Calculated properties

r²SCAN predicts that Ca3 Fe3 N5 in P-1 has a largest atomic magnetic moment of 3.00 μB and a magnetization of 0.00 T.

r²SCANh gives Mn1 O6 Si2 Zn1 in P2_1/c a largest atomic magnetic moment of 4.14 μB, a magnetization of 0.00 T and an energy gain of the FM state over the most stable alternative spin configuration of -1 meV per magnetic atom.